Simulation summary

Within r2SCAN+D3(BJ), an ultrathin sheet of magnesium metagermanate (MgGeO3) in No. 11 (1-layer) is found to have a cleavage energy of 0.49 J/m2. Within GGA-PBEsol, the (010) surface of Au3Ge2 in P-1 (15.8 Å film) is found to have a surface energy of 0.67 J/m2.